Simulation summary

Q: What does optB88-vdW give for SrAl3Si (I4mm)?
A: The density of states within about 0.4 eV of the Fermi level is 0.381 states/eV per atom.

Task: estimate the HSE06 result for Ca2Ir2Al3 (C2/m).
Answer: density of states within about 0.4 eV of the Fermi level 0.377 states/eV per atom

Task: estimate the PBEsol+D3(BJ)+SOC result for a neutral N vacancy (site 2 of 2) in Al4N2PAs (P3m1) (32-atom cell).
Answer: density of states within about 0.4 eV of the Fermi level 0.138 states/eV per atom

Q: What does PBEsol give for ScHfZr6 (Amm2)?
A: The density of states within about 0.4 eV of the Fermi level is 1.001 states/eV per atom.